Simulation summary

DFT (PBE) run on Ti3HfO8 (Pm) finished: mean atomic volume = 17.9 Å³ per atom
PBE+D3(BJ) run on CuGaS2 (P4/mmm), -1.6% uniaxial strain along [001] finished: near-Fermi-level density of states (DOS, window half-width ≈ 0.2 eV) = 0.365 states/eV per atom, Fermi velocity averaged over the Fermi surface = 7.035 10⁵ m/s, strain energy = 2.488 meV atom⁻¹, uniaxial stress (+ tensile, − compressive) = -3.488 GPa
HSE06@PBE run on F4RbY (R-3m), at the lattice parameters of KYF4 finished: computed minimum direct band gap = 9.662 eV
HSE06 hybrid DFT run on LaO6Pb2Ta (C2/m) finished: computed E_gap = 2.99 eV